Calculated properties

GGA-PBEsol run on InAl2P3 (I-4m2) finished: volume = 22 A^3/atom